DFT results

Formula & System & Functional & Remark & Result \\
\hline
MgAl$_{2}$O$_{4}$ with an amorphous structure & one Ne atom, at one cell's bottleneck, in a ring of 4 Al, 1 Mg and 5 O atoms, centred 1.38 Å from the nearest atom of the undisturbed glass, closest contact Ne to O 2.18 Å, at the transition state & r2SCAN+rVV10 & a learned potential made the glass; bonds of the glass change & harmonic wavenumber ν̃ of the highest-frequency guest mode in a rigid glass matrix 440 cm-1; 2nd highest harmonic vibrational wavenumber of the guest in the rigid glass 280 cm-1 \\
ZrSiO$_{4}$ with an amorphous structure & one H2O molecule, most stable site in a single supercell, center 2.35 Å from the nearest unperturbed host atom, shortest guest–host distance d(H–O) = 1.55 Å, static & r2SCAN+rVV10 & a learned potential made the glass; for the intact gas, which may also react with the glass & rigid-host harmonic frequency ω of guest mode 7 (in descending order of frequency) 390 cm-1; rigid-host harmonic frequency ω of guest mode 8 (in descending order of frequency) 350 cm-1; rigid-host harmonic frequency ω of guest mode 9 (in descending order of frequency) 160 cm-1 \\
amorphous Ta3N5 & one Ar atom, at one cell's lowest site, centred 2.61 Å from the nearest atom of the undisturbed glass, closest contact Ar to N 2.70 Å, at rest & r2SCAN+rVV10 & a learned potential made the glass; bonds of the glass change & harmonic wavenumber ν̃ of the highest-frequency guest mode in a rigid glass matrix 220 cm-1; 2nd highest harmonic vibrational wavenumber of the guest in the rigid glass 190 cm-1; 3rd highest harmonic frequency from the guest-only partial Hessian 140 cm-1 \\
silicon-rich hydrogenated amorphous silicon nitride (SiN:H) with 13% H (modelled as Si52N56H16) & one NH3 molecule, at one cell's bottleneck, in a ring of 8 Si and 7 N atoms, centred 1.47 Å from the nearest atom of the undisturbed glass, closest contact H to H 1.57 Å, at the transition state & r2SCAN+rVV10 & the glass is a bond-switching model; for the intact gas, which may also react with the glass; one of the path's saddles is unconfirmed, so the barrier may be too low; a lower path may be missing & rigid-host harmonic frequency ω of guest mode 7 (in descending order of frequency) 650 cm-1; rigid-host harmonic frequency ω of guest mode 8 (in descending order of frequency) 540 cm-1; rigid-host harmonic frequency ω of guest mode 9 (in descending order of frequency) 470 cm-1; rigid-host harmonic frequency ω of guest mode 10 (in descending order of frequency) 370 cm-1; rigid-host harmonic frequency ω of guest mode 11 (in descending order of frequency) 350 cm-1 \\
GeO$_{2}$ with an amorphous structure & one N2 molecule, most stable site in a single supercell, center 3.22 Å from the nearest unperturbed host atom, shortest guest–host distance d(N–O) = 3.02 Å, static & r2SCAN+rVV10 & a learned potential made the glass & harmonic wavenumber ν̃ of the highest-frequency guest mode in a rigid glass matrix 2500 cm-1; 2nd highest harmonic vibrational wavenumber of the guest in the rigid glass 130 cm-1; 3rd highest harmonic frequency from the guest-only partial Hessian 110 cm-1; rigid-host harmonic frequency ω of guest mode 4 (in descending order of frequency) 90 cm-1; rigid-host harmonic frequency ω of guest mode 5 (in descending order of frequency) 70 cm-1; rigid-host harmonic frequency ω of guest mode 6 (in descending order of frequency) 60 cm-1 \\
amorphous TiO2 & one triplet O2 molecule, at one cell's lowest site, centred 2.29 Å from the nearest atom of the undisturbed glass, closest contact O to O 2.48 Å, at rest & r2SCAN+rVV10 & a learned potential made the glass; bonds of the glass change; the search can miss sites where the gas takes an electron or reacts & harmonic wavenumber ν̃ of the highest-frequency guest mode in a rigid glass matrix 1590 cm-1; 2nd highest harmonic vibrational wavenumber of the guest in the rigid glass 270 cm-1; 3rd highest harmonic frequency from the guest-only partial Hessian 250 cm-1; rigid-host harmonic frequency ω of guest mode 4 (in descending order of frequency) 210 cm-1; rigid-host harmonic frequency ω of guest mode 5 (in descending order of frequency) 150 cm-1; rigid-host harmonic frequency ω of guest mode 6 (in descending order of frequency) 130 cm-1 \\
TiSi$_{2}$O$_{6}$ with an amorphous structure & one N2 molecule, most stable site in a single supercell, center 2.55 Å from the nearest unperturbed host atom, shortest guest–host distance d(N–Ti) = 2.40 Å, static & r2SCAN+rVV10 & a learned potential made the glass & harmonic wavenumber ν̃ of the highest-frequency guest mode in a rigid glass matrix 2500 cm-1; 2nd highest harmonic vibrational wavenumber of the guest in the rigid glass 270 cm-1; 3rd highest harmonic frequency from the guest-only partial Hessian 220 cm-1; rigid-host harmonic frequency ω of guest mode 4 (in descending order of frequency) 190 cm-1; rigid-host harmonic frequency ω of guest mode 5 (in descending order of frequency) 160 cm-1; rigid-host harmonic frequency ω of guest mode 6 (in descending order of frequency) 90 cm-1 \\
Na$_{2}$Si$_{2}$O$_{5}$ with an amorphous structure & one H2 molecule, most stable site in a single supercell, center 2.38 Å from the nearest unperturbed host atom, shortest guest–host distance d(H–O) = 2.15 Å, static & r2SCAN+rVV10 & a learned potential made the glass & harmonic wavenumber ν̃ of the highest-frequency guest mode in a rigid glass matrix 4120 cm-1; 2nd highest harmonic vibrational wavenumber of the guest in the rigid glass 780 cm-1; 3rd highest harmonic frequency from the guest-only partial Hessian 750 cm-1; rigid-host harmonic frequency ω of guest mode 4 (in descending order of frequency) 370 cm-1; rigid-host harmonic frequency ω of guest mode 5 (in descending order of frequency) 300 cm-1; rigid-host harmonic frequency ω of guest mode 6 (in descending order of frequency) 250 cm-1 \\
non-crystalline SiOₓ of composition x = 1.75 (Si$_{40}$O$_{70}$ cell) & one triplet O2 molecule, at rest in the lowest-energy site of one cell, centered 3.24 Å from the nearest atom of the pristine glass, shortest O–O contact 3.17 Å & r2SCAN+rVV10 & the glass is a bond-switching model; the search can miss sites where the gas takes an electron or reacts & harmonic wavenumber ν̃ of the highest-frequency guest mode in a rigid glass matrix 1640 cm-1; 2nd highest harmonic vibrational wavenumber of the guest in the rigid glass 70 cm-1; 3rd highest harmonic frequency from the guest-only partial Hessian 60 cm-1; rigid-host harmonic frequency ω of guest mode 4 (in descending order of frequency) 50 cm-1; rigid-host harmonic frequency ω of guest mode 5 (in descending order of frequency) 30 cm-1 \\
GeSe$_{2}$ with an amorphous structure & one CH4 molecule, most stable site in a single supercell, center 1.9 Å from the nearest unperturbed host atom, shortest guest–host distance d(H–Se) = 2.99 Å, static & r2SCAN+rVV10 & a learned potential made the glass; counted from a lower form of the glass & rigid-host harmonic frequency ω of guest mode 7 (in descending order of frequency) 1310 cm-1; rigid-host harmonic frequency ω of guest mode 8 (in descending order of frequency) 1300 cm-1; rigid-host harmonic frequency ω of guest mode 9 (in descending order of frequency) 1300 cm-1; rigid-host harmonic frequency ω of guest mode 10 (in descending order of frequency) 250 cm-1; rigid-host harmonic frequency ω of guest mode 11 (in descending order of frequency) 190 cm-1; rigid-host harmonic frequency ω of guest mode 12 (in descending order of frequency) 140 cm-1 \\
GeS$_{2}$ with an amorphous structure & one CH4 molecule, at the transition state in the bottleneck of one simulation cell, centered 2.28 Å from the nearest atom of the unperturbed glass, shortest contact H···S 2.67 Å & r2SCAN+rVV10 & a learned potential made the glass; what the saddle joins is unconfirmed; the barrier is only a lower bound for its path; one of the path's saddles is unconfirmed, so the barrier may be too low & harmonic wavenumber ν̃ of the highest-frequency guest mode in a rigid glass matrix 3170 cm-1; 2nd highest harmonic vibrational wavenumber of the guest in the rigid glass 3150 cm-1; 3rd highest harmonic frequency from the guest-only partial Hessian 3130 cm-1; rigid-host harmonic frequency ω of guest mode 4 (in descending order of frequency) 3020 cm-1; rigid-host harmonic frequency ω of guest mode 5 (in descending order of frequency) 1530 cm-1; rigid-host harmonic frequency ω of guest mode 6 (in descending order of frequency) 1520 cm-1 \\